Computed values

Compound; Space group; Method; Result
BaCu5ZnP2; P4/mmm; r²SCAN; "minimum copper–phosphorus bond distance d_min 2.29 Å; nearest-neighbour spacing d(Cu–Cu) 2.54 Å; minimum copper–zinc bond distance d_min 2.54 Å; minimum barium–phosphorus bond distance d_min 3.40 Å"
tetragonal LaPdGa3Ge; I4mm; r²SCAN; "interband imaginary permittivity ε″ at 3 eV 15; interband imaginary permittivity ε″ at 5 eV 6.8"
rhombohedral Y3HfFe8; R3m; r²SCAN; "shear modulus 49.3 GPa; elastic modulus 129 GPa; Poisson's ratio 0.31; ρ 7.71 g/cm3; inverse volume compressibility 113 GPa; A^U 0.21"
tetragonal UCo2Ge2; I4/mmm; r²SCAN; bulk modulus 134 GPa